Simulation summary

When a w-Al0.86Sc0.14N(0001) parallel-plate capacitor (MoSi2(110) plates, shorted, V = 0) (8 cation planes thick, ordered alloy with zigzag chains of the rarer cation, tetragonal MoSi2 strained to fit the film, abrupt single-domain model, at the interface that the polarization points away from) is calculated with r²SCAN+rVV10 (remark: not checked against measurements; the electrode is strained by up to 7.5%; an electrode reconstructed), the areal density of contacts from the film's N to the electrode's Si is 6.6 per nm², the shortest length of contacts from the film's N to the electrode's Si is 1.79 Å, the mean length of contacts from the film's N to the electrode's Si is 1.85 Å, the areal density of contacts from the film's N to the electrode's Mo is 4.9 per nm², the shortest length of contacts from the film's N to the electrode's Mo is 2.29 Å and the mean length of contacts from the film's N to the electrode's Mo is 2.45 Å.